According to SOGGA11, W2CrMn [Fm-3m] has a lowest optical phonon frequency at Γ (imaginary shown as negative) of 140.2 cm⁻¹.
According to rVV10, C6H18Cr2N12 [R-3] has a lowest optical phonon frequency at Γ (imaginary shown as negative) of 68.12 cm⁻¹.
According to DFT (PBEsol), Zr2Al2Se3S3 [Pm] has a lowest optical phonon frequency at Γ (imaginary shown as negative) of 92.60 cm⁻¹.
At the PET-OMAD-S (machine-learned potential) level, W4VGe3 [I4/mcm] shows a lowest optical phonon frequency at Γ (imaginary shown as negative) of 79.33 cm⁻¹.
At the EAM (force field) level, Fe9PdCo2 [P4/mmm] shows a lowest optical phonon frequency at Γ (imaginary shown as negative) of 105.3 cm⁻¹.
At the DFT (PBEsol) level, Al4Ti2NiRh [Imm2] shows a lowest optical phonon frequency at Γ (imaginary shown as negative) of 91.52 cm⁻¹.
At the rigid-ion Morse (force field) level, MgCa2O3 [P-3m1] shows a lowest optical phonon frequency at Γ (imaginary shown as negative) of 158.8 cm⁻¹.
At the PET-OMAD-S (machine-learned potential) level, ZrSiC2 [P63mc] shows a lowest optical phonon frequency at Γ (imaginary shown as negative) of 60.99 cm⁻¹.
According to SevenNet-l3i5 (machine-learned potential), AlCuF4 [P-43m] has a lowest optical phonon frequency at Γ (imaginary shown as negative) of 80.79 cm⁻¹.
At the DFT (PBEsol) level, Na2LiCu3C6 [R32] shows a lowest optical phonon frequency at Γ (imaginary shown as negative) of 44.55 cm⁻¹, a strong-absorption edge at α = 10 × 10⁴ cm⁻¹ of 2.000 eV, a R(589 nm) of 25.14 %, a RI at 589 nm of 2.836, an extinction coefficient k at 589 nm of 0.663 and a RI at 193 nm of 1.535.
At the DFT (PBEsol) level, Pd6Ag2B [Fm-3m] shows a lowest optical phonon frequency at Γ (imaginary shown as negative) of 68.45 cm⁻¹.
According to r2SCAN+D4, Bi2UO6 [P-3m1] (biaxial ε∥ = +3%, (0001) plane) has a lowest optical phonon frequency at Γ (imaginary shown as negative) of 59.09 cm⁻¹, a ⟨ε∞⟩ of 7.024, a long-wavelength index of refraction (isotropic average) of 2.650 and a birefringence (ne − no) of -0.080.